Computed values

With PBEsol ΔSCF on r²SCAN+rVV10 geometries, we obtain for a surface Zr atom (bonded to 6 O, and to N of the adsorbate; 1.3 Å below the adsorbate-free surface's top heavy atom) beside intact adsorbed (3-aminopropyl)triethoxysilane on hydroxylated (-111) face of monoclinic-phase ZrO2 bearing 4.5 bridging OH groups per square nanometer (surface coverage 0.75 nm⁻²) (remark: its lab check passed, but had no case like this; a bond of the surface opens; less sure for a transition metal in a compound) a Zr 3d5/2 core-level shift with respect to the substrate line of 0.14 eV.